DFT results

* InNiHo₂ [P4/mmm, tetragonal]: DFT (r2SCAN) spin polarization of the current (negative for minority spin) 0.00 %, smallest unscreened plasma frequency for any polarisation direction 4.82 eV, intraband plasma frequency maximised over crystal directions 4.99 eV, resistivity × mean free path (ρλ) 13.4 10⁻¹⁶ Ω m², ρ_0λ along the optimal transport axis 13.1 10⁻¹⁶ Ω m², (ρλ)_max (worst axis) 14.0 10⁻¹⁶ Ω m²
* Ni5GeP [P4/mmm]: DFT (r2SCAN) calculated VBM–CBM gap 0.00 eV
* Nb5Se4 [I4/m]: DFT (r2SCAN) ΔH_f -0.80 eV atom⁻¹
* K₂B₂Se₇(010) surface [C2/c, monoclinic]: DFT (r2SCAN) specific surface energy 0.18 J m⁻²
* PbTi2SnO6 [P4mm], (001) surface: DFT (r2SCAN) (remark: may be polar) specific surface energy 0.65 J m⁻²
* Sn₇Be₈ZrAs₁₆(001) surface [I4̄, tetragonal]: DFT (r2SCAN) (remark: may be polar) specific surface energy 1.01 J m⁻²
* GaZnAsS(112̄0) surface [R3m, rhombohedral], against: GaAs: band alignment (HSE06, as a correction to r2SCAN+rVV10) conduction-band discontinuity ΔE_C with respect to GaAs (HSE06 hybrid functional) 0.37 eV, valence-band discontinuity ΔE_v seen by holes from GaAs (HSE06 hybrid functional) 0.22 eV, minimum band offset relative to GaAs (HSE06) 0.22 eV
* Ti₂Hf₂N₃ [C2/m, monoclinic], dilute limit of Re doping: DFT (r2SCAN) solution energy of Re 2.26 eV, heat of solution of rhenium at its solubility limit 2.75 eV, Re solute misfit volume ΔV -1.8 Å^3
* Cu₃AsS₄ [P4̄3m, cubic]: RPBE adsorption energy of atomic nitrogen at the GGA-RPBE level 1.83 eV
* pyrochlore Sc2Si2O7 [Fd-3m], interstitial Se: the study of a defect (r2SCAN, against HSE06's band edges) defect formation enthalpy at mid-gap E_F under the growth conditions most favourable to the defect 9.82 eV, interstitial formation energy at mid-gap (elemental reference) 9.82 eV
* Al₃La(221) surface [Pm3̄m, cubic]: DFT (r2SCAN) vacuum work function 3.52 eV
* CuPd₂Ti(111) surface [I4/mmm, tetragonal]: DFT (r2SCAN) specific surface energy 2.09 J m⁻²
* Li₄GeO₄ [Cmcm, orthorhombic]: derived from HSE06, and from the study of doping limits (r2SCAN, against HSE06's band edges) energy difference between the n-type and p-type doping limits 3.77 eV
* MgLu₂Te₄ [Fd3̄m, cubic]: DFT (r2SCAN) ΔH_f -1.42 eV atom⁻¹
* BiS2 [C2/m], Th on Bi's site: the study of a defect (r2SCAN+rVV10, against HSE06's band edges, with one trapped carrier's self-interaction removed) defect formation enthalpy at mid-gap E_F under the growth conditions most favourable to the defect 0.78 eV
* In₄GeS₄ [Pa3̄, cubic], Cdᵢ: r2SCAN, against HSE06's band edges donor transition level below the conduction band minimum 0.27 eV, deepest defect transition level, from the nearer of the VBM and CBM 0.27 eV
* BiRh₂Sb [P6̄m2, hexagonal]: r2SCAN+rVV10 bulk modulus B_0 147 GPa
* ordered Mg₀.₇₅Zn₀.₂₅Te [Pmn2₁, orthorhombic]: DFT (r2SCAN) electronic part of the relative permittivity at the r²SCAN level 5.52
* chalcostibite CuSbS2 [Pnma]: hybrid DFT (HSE06) calculated smallest direct gap 1.67 eV; vs experimental value: smallest direct gap = 1.6 eV (300 K, optical absorption)
* Y5Ti3N8 [R-3m]: DFT (r2SCAN) bulk modulus B_0 204 GPa
* LaScAu [P4/nmm]: r2SCAN+rVV10 bulk modulus B_0 72 GPa
* GaTi₁₆Si₃₁ [C2, monoclinic]: DFT (PBEsol) average volume per atom 13.9 Å3/atom
* ordered Hg₀.₈Zn₀.₂Te₀.₂Se₀.₈ [I4̄m2, tetragonal]: r2SCAN+rVV10 {001} Wulff area fraction 22.4 %
* Ca2Eu2In2N [I41/amd], (112) surface: DFT (r2SCAN) vacuum work function 2.48 eV
* VS₂ [P6₃/mmc, hexagonal]: r2SCAN+rVV10 (remark: the magnetic order is undecided) highest magnetic moment on any atom 0.90 μB, saturation magnetisation μ_0M_s 0.21 T, magnitude of the spin polarization at the Fermi level 29 %, min(E_non-FM) − E_FM 0.0 meV per magnetic atom
* CdPt₃(100) surface [Cmmm, orthorhombic]: DFT (r2SCAN) vacuum work function 4.81 eV
* ScRa₅O₆ [C2/m, monoclinic]: DFT (r2SCAN) ΔH_f -2.59 eV atom⁻¹
* Hg2ZnTe3 [Cc]: DFT (r2SCAN) average volume per atom 32.9 Å3/atom
* Ni₅Co₂Li [P4/mmm, tetragonal]: DFT (r2SCAN) bulk modulus B_0 176 GPa
* MnWP₂ [P2₁/m, monoclinic]: DFT (r2SCAN) G 106 GPa, Young's modulus (Y) 243 GPa
* Sr3Zr4Ge(AsO4)8 [Cm]: r2SCANh ΔH_f -2.26 eV atom⁻¹
* Pd₃Tl₂S₄ [Fmmm, orthorhombic]: r2SCAN+rVV10 average volume per atom 21.8 Å3/atom